DFT results

We ran scalar-relativistic CCSD(T) on a pair of neutral Cr and Ir atoms in vacuum (lowest electronic state found, head-on collision, by centre-of-mass energy) (remark: not checked against measurements; lacks spin-orbit coupling, which matters here) and found that its minimum internuclear distance at a collision energy of 1 eV is 1.641 Å, its minimum internuclear distance at a collision energy of 3 eV is 1.572 Å, its minimum internuclear distance at a collision energy of 10 eV is 1.441 Å, its minimum internuclear distance at a collision energy of 30 eV is 1.274 Å and its minimum internuclear distance at a collision energy of 100 eV is 1.058 Å.
We ran rev-vdW-DF2 on cyclo[C(CH2CH3)(SiH3)CHCHCHCH]* decomposition to adsorbed ethylcyclopentadienyl and SiH3* over Si-terminated NiSi2(111) (remark: not checked against measurements) and found that its reaction energy relative to isolated adsorbed species, without coadsorbate interactions is -0.85 eV.
When the initial uptake of dichlorobis(cyclopentadienyl)hafnium after the inhibitor (dimethylamino)trimethylsilane (100 Pa; a full layer wherever it stays) on clean W(110) vs. a-Si3N4 bearing 4.3 NH2/nm² and 4.3 NH/nm² (precursor at 10 Pa) is calculated with transition-state theory on optB88-vdW//r2SCAN+rVV10 (no better than guessing on published processes) (remark: r2SCAN+rVV10 missed its lab check on sticking probabilities; first steps on ideal surfaces, not a film's selectivity; one patch of a glass that a learned potential made; the reference surface relaxed to a lower form; the slab has a lower form; this approach missed its lab check on selectivity; uptake on W(110) is rough), the log10(R_W(110)/R_Si3N4) for uptake at 150 °C is -0.3, the log10(R_W(110)/R_Si3N4) for uptake at 250 °C is -0.6 and the log10(R_W(110)/R_Si3N4) for uptake at 350 °C is -0.6.
We ran PBEsol ΔSCF on HSE06 geometries on an O atom (bonded to 2 Si at 1.63 to 1.66 Å with an angle of 130°; 3.4 Å from the defect's centre; 0.8 Å into the amorphous SiO2 from the interface) at a Si dangling bond (backed by three Si) (charge 0; spin moment 1 μB; 0.9 Å into the Si from the interface) in a stack of Si(001) with an overlayer of SiO2 (model 3) (remark: atoms' shifts narrowly missed their lab check; one small model of the interface) and found that its O 1s chemical shift due to initial-state effects, relative to the same atom in the defect-free system is 0.01 eV and its O 1s chemical shift due to final-state effects, relative to the same atom in the defect-free system is -0.03 eV.